First-principles data

SiO2/Si(110) interface, Si dangling bond (backed by three Si, a centre of the Pb family) near the interface, Si side of interface 1, d = 1.0 Å by HSE06 (remark: one site in one model; this method failed its lab check) => effective U for charge state 0 0.85 eV
O-vacancy defect near the interface of an amorphous Al2O3 film on amorphous SiO2, d = 2.1 Å from interface 2 into a-Al2O3, local coordination 3 × Al by HSE06 (remark: one site in one model; this method missed its lab check) => effective U for charge state -1 -0.02 eV